Calculated properties

tetragonal BiLa<sub>5</sub>Te<sub>4</sub> [I4/mmm, tetragonal] by r2SCAN+rVV10 → crystal elongation from the Wulff construction 1, flatness of the crystal's equilibrium form 1.036, weighted surface energy γ̄ (Wulff shape) 0.59 J/m2, nanoparticle formation energy (size 5 nm) -1.553 eV atom⁻¹, sphericity (Wulff construction) 0.81
WC-type VN by r2SCAN → crystal elongation from the Wulff construction 1.09, flatness of the crystal's equilibrium form 1, weighted surface energy γ̄ (Wulff shape) 3.33 J/m2, nanoparticle formation energy (size 5 nm) -1.135 eV atom⁻¹, sphericity (Wulff construction) 0.96
Pa3Sb4 [I-43d] by r2SCAN+rVV10 → crystal elongation from the Wulff construction 1, flatness of the crystal's equilibrium form 1, weighted surface energy γ̄ (Wulff shape) 1.17 J/m2, nanoparticle formation energy (size 5 nm) -0.405 eV atom⁻¹, sphericity (Wulff construction) 0.98, A({100})/A<sub>total</sub> from the Wulff construction 14.7 %
tetragonal Fe<sub>2</sub>CaP<sub>2</sub> [I4/mmm, tetragonal] by r2SCAN+rVV10 → crystal elongation from the Wulff construction 1, flatness of the crystal's equilibrium form 1.57, weighted surface energy γ̄ (Wulff shape) 1.169 J/m2, nanoparticle formation energy (size 5 nm) -0.608 eV atom⁻¹